According to r²SCAN, substitutional hydrogen on an oxygen site, H_O, in amorphous indium tin zinc oxide (In:Sn:Zn = 4:1:1) (defect charge -1, H lying 2.54 Å from the closest O and bound to Zn at 1.69 and 1.81 Å and to In at 2.07 Å) (remark: a learned potential made the glass; this method's wavenumbers just missed their lab check) has a harmonic ν_max of H of 1383 cm⁻¹ and a q_Bader(H) of -0.46 e.